Calculations on neutral V_{Se} (site 2 of 2) in In₄TeSe₂S [P3m1] (32-atom cell, from the pure elements) with MACE-MPA-0+D3(BJ) (machine-learned potential) yield a formation energy of 2.50 eV.